When a surface Cl atom (bonded to Si; 1.7 Å below the adsorbate-free surface's top heavy atom) beside intact adsorbed RuO4 on Si(100)-(2×1) with the dangling bond of every dimer atom saturated by one Cl (adsorbate coverage of 0.85 per nm²) is calculated with r²SCAN on r²SCAN+rVV10 geometries (remark: at best metastable, as a reacted form is lower; a bond of the surface opens), the Bader charge on Cl in the ground state is -0.73 e and the Bader charge on Cl in the core-hole state, including the charge of the hole is -0.09 e.
When a Cl atom (in AlCl2; bonded to Al) of the adsorbed product of the step O-H* + AlCl3 → O-AlCl2* + HCl on SiO<sub>2</sub> (amorphous, 4.1 surface OH per nm²) (adsorbate coverage of 0.69 per nm²) is calculated with r²SCAN on r²SCAN+rVV10 geometries (remark: one small patch, and a learned potential made the glass; the surface is metastable, as it has a lower form; the product may have lower forms), the Bader charge on Cl in the ground state is -0.80 e, the Bader charge on Cl in the core-hole state, including the charge of the hole is 0.05 e and the adsorbate's uptake of Bader electrons in response to core ionisation (overstates the charge transfer) is 0.10.